DFT results

Crystal; System; Functional; Remark; ²⁷Al CQ [MHz]
corundum (Al2O3); In at the Al position (InAl), charge +1, spin 1/2, about C1 symmetry, nucleus: Al with 6 O at 1.85 to 1.97 Å, 3.33 Å from the atom with the most spin; r2SCAN on HSE06 geometries; the sign means little, as η is near 1; -2.01